ZrHfO4 (space group Pc), pair made of a vacancy on the O sublattice and an interstitial H atom, at an O site coordinated by 2 Hf and 1 Zr (mean distance 2.11 Å), magnetic moment 0 μB in charge state +3 and 1 μB in charge state +2; DD-r2SCAN (remark: one charge is never the lowest (negative U); the pair isn't bound at some charges; such values missed their lab check); vertical emission energy if radiative (electron capture at charge +3) 1.04 eV; vertical photoionization energy (electron release from charge +2) 3.49 eV
uncoated beta-Ga2O3(010), ordered monolayer of the alcohol C18H38O (R-OH → RO* + H*, R = octadecyl, H* on a surface anion), grafting density 1.46 molecules/nm², 1 per simulation cell; r2SCAN+rVV10 on rev-vdW-DF2 geometries (remark: this kind of calculation missed its lab check; such changes were mostly too negative; includes a rearrangement of the surface); change in work function on coating (the step in the vacuum level, with no band bending) -0.10 eV
Mo2C (space group Pbcn), N migration by the interstitial mechanism, at rest N takes a site of C and pushes that atom out, in the fastest direction, along [001]; r2SCAN+rVV10 + harmonic transition-state theory on rescaled r2SCAN geometries and vibrations (remark: not checked against measurements; the lowest interstitial has a host atom off its site, which may take a high barrier to reach; in the undisturbed crystal it would dissolve less, bind to vacancies more strongly and perhaps move faster; one saddle of the network is mostly a move of host atoms, with an assumed prefactor; most of the impurity would be trapped at vacancies, so a measured diffusivity would be lower; reaching this path from the most stable site may cost more); log10 of the diffusivity in m²/s (100 °C) -27.5; log10 of the diffusivity in m²/s (400 °C) -18.1; log10 of the diffusivity in m²/s (800 °C) -13.8; activation energy of diffusion (Arrhenius slope at 400 °C) 1.55 eV; log10 of the diffusion prefactor D0 in m²/s (400 °C) -6.5
(101) surface of α-cristobalite SiO2 with a single-silanol density of 4.9 nm⁻², surface O atom (bonded to Si, and to Co of the adsorbate; 0.4 Å below the adsorbate-free surface's top heavy atom) beside the adsorbed product of the step O-H* + Co(iPr-amd)2 → O-Co(iPr-amd)* + HiPr-amd (iPr-amd = N,N'-diisopropylacetamidinato), 0.61 nm⁻² coverage; r2SCAN+rVV10 (remark: the product may have lower forms); bond length O-Si 1.57 Å; bond length O-Co (to the adsorbate) 1.86 Å